Calculated properties

According to r²SCAN on HSE06 geometries, Pd on Si's site in 4H-SiC in P63mc (4H polytype, charge 0, spin 1, on the hexagonal site of Si, about Cs symmetry, nucleus: C with 4 Si at 1.88 to 1.89 Å, 4.75 Å from the atom with the most spin, mean of 6 alike) (remark: the ground state is unsure) has a spin-up minus spin-down electron count in the atom's Voronoi cell of 0.019 electrons.
At the RPBE level, Zn cluster with 4 atoms on Ir(111) (no reaction with the surface) (remark: the same calculation in r2SCAN+rVV10 missed its lab check; a larger cell may hold a lower, longer shape) shows a total energy difference, heaped or upright configuration minus flat-lying configuration of 0.74 eV.
At the GGA-PBEsol level, a kink in the A step (close-packed, with a square microfacet) on the (111) surface of Co in Fm-3m (unreconstructed, from the vicinal (9 7 13) surface with kinks 6.1 Å apart and terraces 8.2 Å wide, for the Co atom with 6 neighbours within 2.94 Å) shows an outward displacement from the bulk position normal to the vicinal surface of -0.13 angstrom, a mean signed deviation of bond lengths from their bulk values of -2.9 %, an occupied d-band center relative to the Fermi level of -2.03 eV and a site-resolved magnetic moment of 1.88 Bohr magnetons.
According to r²SCAN-D4/SMD//B3LYP-D4, Ge–O bond cleavage in Ge(OH)3-OH by HF with H3O⁺ in aqueous solution (1 M pre-complexed etchant, +3 explicit H2O, associative route) (remark: this method missed its lab check; the change with temperature is unreliable) has a log10 of the per-bond transition state theory rate in s⁻¹ at 80 °C with 1 M preformed etchant complex of 7.3.
At the r²SCAN+rVV10 level, a C atom (bonded to 3 H and C) of intact adsorbed EtSH on clean Cu2O(111) (at a coverage of 0.81/nm²) (remark: another termination may be more stable; the surface is metastable, as it has a lower form) shows a bond length d(C-H) of 1.09 angstrom, an internuclear distance of the carbon-carbon bond of 1.52 angstrom and a z − z(top heavy atom of the adsorbate-free surface) of 2.6 angstrom.
At the r²SCAN on r²SCAN+rVV10 geometries level, the reaction Hf-O + H2 → Hf-H + H-O of one molecule with one Hf-O bond in a-HfAl2O5 (search over bonds of this kind, lowest result) (remark: barely checked against measurements; a learned potential made the glass; probably about 0.2 eV too low, to judge by coupled cluster on molecules; the search is unsure in glasses with a metal; the attacked bond doesn't fully break) shows a transition state energy ETS (referenced to the free gas and pristine glass) of 1.43 eV.
At the rev-vdW-DF2 level, an ordered monolayer of the carboxylic acid C11H5F17O2 (R-COOH → RCOO* + ½ H2, R = 1H,1H,2H,2H-perfluorodecyl) on pristine W(110) (packing density 3.54 molecules/nm², 1 per supercell) (remark: this kind of calculation missed its lab check; such changes were mostly too negative; a carboxylate has bent over, and binds through its carbon too) shows a Φ_coated − Φ_uncoated of 0.57 eV.
At the r²SCAN ΔSCF on r²SCAN+rVV10 geometries level, a Si atom (bonded to 2 H and 2 N, and to 2 Mo of the surface) of intact adsorbed SiH2(NMe2)2 on pristine Mo(110) (at a coverage of 0.89/nm²) (remark: its lab check passed, but had no case like this) shows a Si 2p3/2 BE (vs. EF, one-point calibration to experiment) of 100.56 eV.